First-principles data

## Zr6GeSb2 [P-6]
r2SCAN-L results
remark: doubtful: it includes the strain energy of another functional's geometry
configurational energy relative to the ordered P-62m structure containing 50% unlike pairs: 73.67 meV/atom

## Ru3Pt5 [Cmmm]
PET-OMat-S (machine-learned potential) results
lowest zone-center optical phonon frequency (negative if imaginary): 90.73 cm^-1

## Na8SF6 [R-3]
SCAN results
remark: doubtful: it includes the strain energy of another functional's geometry
formation energy per atom: -2.52 eV per atom

## Ir6NiRu [Cmmm], +2.4% (001) biaxial strain, out-of-plane dimension fixed
DFT (PBEsol) results
E_strain: 39.48 meV/atom
average in-plane stress (tensile positive): 18.35 GPa

## Ti3Te4 [P63/m]
r2SCAN meta-GGA results
volume per atom: 26.7 A^3/atom

## Ag3PSe4 [Pmn21], (001) biaxial strain, ε = -3%
DFT (PBEsol) results
volume per atom: 22.6 A^3/atom

## HfFe2 [Fd-3m], noncollinear tetrahedral spin configuration
HSEsol results
remark: doubtful
energy relative to the FM-initialized state: 411.7 meV per Fe atom

## Eu2H3Cl [P-3m1], +2.4% (0001) biaxial strain, out-of-plane dimension fixed
HSE06 hybrid DFT results
maximum site-projected spin moment: 6.719 Bohr magnetons
average in-plane stress (tensile positive): 2.522 GPa

## PbCdTe2 [P3m1]
r2SCAN meta-GGA results
mass density: 5.839 g/cm3
⟨d_NN⟩: 2.911 angstrom
lattice parameter a: 4.631 angstrom
c lattice constant: 8.802 angstrom
average distance from the Te site to its first coordination shell: 2.946 angstrom

## 6H-Ba4Ta2O9 [P63/m], -2.4% axial strain in the [1-100] direction
SevenNet-l3i5 (machine-learned potential) results
E_strain: 3.209 meV/atom
longitudinal stress in uniaxial tension (+) or compression (−): -2.311 GPa

## Fe3Si2 [R-3m]
SCAN+rVV10 results
remark: doubtful: it includes the strain energy of another functional's geometry
formation energy per atom: -0.26 eV per atom

## Ir2Pb [Pnma]
HSE06 hybrid DFT results
volume per atom: 16.8 A^3/atom

## Hf2MoCd [P4/mmm]
MACE-MPA-0 (machine-learned potential) results
polycrystalline shear modulus in the Voigt-Reuss-Hill approximation: 54.97 GPa
Young's modulus E in the Hill approximation: 142.7 GPa
C11: 216.1 GPa
C12: 75.38 GPa
C13: 93.59 GPa
C33: 129.1 GPa

## C6H18AlCl3N2 [Pnma], +2% uniaxial strain along [100]
B1WC results
calculated band gap: 7.30 eV

## RuCo2NiAl4 [P4/mmm], (100) biaxial strain, ε = -1.2%
DFT (PBEsol) results
c lattice constant: 2.873 angstrom
mass density: 6.792 g/cm3
⟨d_NN⟩: 2.478 angstrom
minimum first-shell coordination distance d_min of Al: 2.474 angstrom
distance from aluminum to the furthest atom in its first coordination sphere: 2.493 angstrom
ε_⊥ (normal to the (100) plane): 1.145 %

## Mg2GdLi [I4/mmm]
PET-OMat-S (machine-learned potential) results
remark: doubtful
volume per atom: 25.1 A^3/atom